r2SCAN gives a (3 2 1) slab of Th-Ag-In compound Th₅AgIn₂ [I4/mcm] a γ_surf of 1.1 J m⁻².
PBEsol gives a (2 1 1) slab of Al₂Hf₂O₇ (aluminum hafnium oxide) [Fd3̄m] (remark: perhaps lowered by a distortion) a γ_surf of 1.1 J m⁻².
r2SCAN predicts that the (01-1) surface of Zr7Sn15TaMoO48 [P1] has a γ_surf of 1.2 J m⁻².
r2SCAN+U gives CaNiO₃ (calcium nickel oxide) [Pnma] a mean atomic volume of 10 Å³ per atom.
r2SCAN predicts that the Hf-Pt-Be compound HfPt₅Be [P4/mmm] has a density ρ of 18.33 g/cm³, a decomposition energy (negative if stable) of 30 meV atom⁻¹, a cohesive energy per atom of 6.39 eV/atom and a density of states at the Fermi level of 0.52 per eV per atom.
HSE06 gives AlN (aluminum nitride) a theoretical electronic band gap of 5.6 eV. Measurements on it find a band gap of 6.1 eV (direct).
r2SCAN gives CuSi₂N₃ [Cmc2₁] an ε_elec from r2SCAN of 5.29.
r2SCAN+rVV10 predicts that a (1 1 1) slab of Cs₂N₃Br [I4/mmm] has a γ_surf of 0.3 J m⁻².
LDA predicts that CeNiGe₃ (cerium nickel germanide) [I4mm] has a B0 of 113 GPa.
r2SCAN+rVV10 gives TmSb (thulium antimonide) [Fm3̄m] a B0 of 70 GPa.
r2SCAN+rVV10 gives the Rh-Cu-In compound Rh₄CuIn₅ [P4/m] a density ρ of 10.70 g/cm³, a decomposition energy (negative if stable) of 58 meV atom⁻¹, a cohesive energy per atom of 4.47 eV/atom and a density of states at the Fermi level of 0.41 per eV per atom.
r2SCAN gives Hf₃C₂Sb₂ [P3̄m1] a net magnetic moment μ of 0.0 μB per atom.